Computed values

Task: estimate the HSE06 result for neutral antisite Ti on the Sb sublattice (Ti_Sb) in hexagonal N2 P1 Sb1 Ti4 [#187] (cell size N_atoms = 32).
Answer: density of states within about 0.4 eV of the Fermi level 0.404 states/eV per atom

Q: What does r2SCAN give for a substitutional Zn impurity at the Al site (Zn_Al) (site 5 of 5) in monoclinic Al9 Ni2 [#14] (substituted fraction x = 1/36)?
A: The density of states within about 0.4 eV of the Fermi level is 0.304 states/eV per atom.

Q: What does HSEsol give for tetragonal Ir8 Pt1 [#139]?
A: The density of states within about 0.4 eV of the Fermi level is 0.770 states/eV per atom.

Q: What does PBEsol give for a substitutional Ba impurity at the Sr site (Ba_Sr) (12-fold site) in orthorhombic Mg5 Si3 Sr2 [#35] (substituted fraction x = 1/6)?
A: The density of states within about 0.4 eV of the Fermi level is 0.314 states/eV per atom.